When the surface reaction SiH4_ad → SiH3_ad + H_ad on Si-terminated MoSi2(112) (tetragonal phase) in the presence of 6.5 coadsorbed I per nm² (supercell area of 1.24 nm²) is calculated with r²SCAN+rVV10//rev-vdW-DF2 (remark: the same calculation in rev-vdW-DF2 missed its lab check on clean surfaces' barriers; the layer has a lower arrangement that the search missed; the surface itself rearranges; it binds differently on the clean surface), the ETS(covered) − ETS(clean), both relative to the gas phase is 0.74 eV.